DFT results

Compound	System	Theory	Remark	Si 2p chemical shift relative to the same atom in the absence of the defect [eV]
SiO2 on the polar faces of GaN	Si atom (bonded to 4 O at 1.57 to 2.04 Å; 4.3 Å from the defect's centre; 2.5 Å into the amorphous SiO2 from the interface at the Ga face (0001) of GaN) at an O vacancy with added H (charge +3; 1.6 Å into the amorphous SiO2 from the interface at the Ga face (0001) of GaN) in a stack	HSE06 ΔSCF	atoms' shifts narrowly missed their lab check; one small model of the interface; atoms move off their sites; the passivant doesn't stay bonded at the defect; the frozen core made Si's shifts 12% too large in test molecules	2.63